Simulation summary

Al3Fe4 (#139) | MEAM (force field) | elastic constant C11 132.3 GPa | elastic constant C12 155.1 GPa | elastic constant C13 99.71 GPa | elastic constant C33 172.1 GPa | elastic constant C44 66.79 GPa
InAlGe2 (P4/mmm) | PET-MAD-S 1.6 (machine-learned potential) | elastic constant C11 47.97 GPa | elastic constant C12 61.24 GPa | elastic constant C13 42.74 GPa | elastic constant C33 49.52 GPa | elastic constant C44 9.53 GPa
CuAu2Hf (#123) | PET-OMat-S (machine-learned potential) | elastic constant C11 124.5 GPa | elastic constant C12 151.4 GPa | elastic constant C13 136.2 GPa | elastic constant C33 175.0 GPa | elastic constant C44 65.73 GPa
Zn2IrTi (#216) | PET-MAD-S 1.6 (machine-learned potential) | elastic constant C11 151.9 GPa | elastic constant C12 155.4 GPa | elastic constant C44 70.32 GPa